First-principles data

Calculations on the (11-20) surface of Ti2CO in R-3m (9.0 Å thick film) with PBEsol yield a DOS within ~0.2 eV of E_F of 0.358 states/eV per atom.

With LDA, we obtain for a (001) film of PtNi2 (t_film ≈ 12 Å, surface ∥ parent {110}_cubic, outermost Ni → Pd) a DOS within ~0.2 eV of E_F of 1.716 states/eV per atom, a spin polarization near the Fermi level of -40.37 % and a largest atomic spin magnetic moment of 0.651 μB.

Calculations on the (100) surface of CsMnP in P4/nmm (9.5 Å film) with LDA yield a DOS within ~0.2 eV of E_F of 0.753 states/eV per atom, a spin polarization near the Fermi level of -30.45 % and a largest atomic spin magnetic moment of 2.381 μB.

Calculations on Zr2CN in C2/m with RPBE yield a DOS within ~0.2 eV of E_F of 0.261 states/eV per atom.

Calculations on CaGa2C2 in P2/m with r²SCAN+rVV10 yield a DOS within ~0.2 eV of E_F of 0.307 states/eV per atom.

With LDA, we obtain for a sheet of SbGaSe2Te in C2/m (1-layer) a DOS within ~0.2 eV of E_F of 0.320 states/eV per atom.

With LDA, we obtain for the (111) surface of AuCu3-type YSn3 in Pm-3m (13.4 Å thick film) (remark: doubtful) a DOS within ~0.2 eV of E_F of 0.545 states/eV per atom.

Calculations on the (100) surface of ordered PdSn0.5Ge0.5 in Pmn21 (5.4 Å thick film) with PBE (remark: doubtful) yield a DOS within ~0.2 eV of E_F of 0.465 states/eV per atom.